Simulation summary

Hg2CdTe2S [Imm2] by HSE06 -> theoretical min. direct gap 0.42 eV, theoretical band gap in the presence of spin-orbit coupling 0.26 eV